{"compound": "Sr2RuH6", "space_group": "Fm-3m", "method": "PBEsol", "Poisson's ratio νH in the Hill approximation": 0.238, "polycrystalline longitudinal sound velocity [km s⁻¹]": 4.698, "transverse sound velocity vt of the polycrystalline aggregate [km s⁻¹]": 2.756, "Debye characteristic temperature from elastic data [K]": 399.1}
{"compound": "In3Ga3As2Sb4", "space_group": "Pmm2", "method": "TPSS", "remark": "doubtful: it includes the strain energy of another functional's geometry", "enthalpy of formation [eV atom⁻¹]": -0.12}
{"compound": "Mo2AlRh", "space_group": "Pmm2", "method": "PET-OMat-S (machine-learned potential)", "atomic volume [Å3/atom]": 15.0}
{"compound": "BaCaGe2O6", "space_group": "Fm-3m", "system": "with the lattice vectors of BaSrGe2O6", "method": "r2SCAN", "⟨dNN⟩ [angstrom]": 2.091, "mean distance between the calcium site and the 12 closest atoms [angstrom]": 2.731}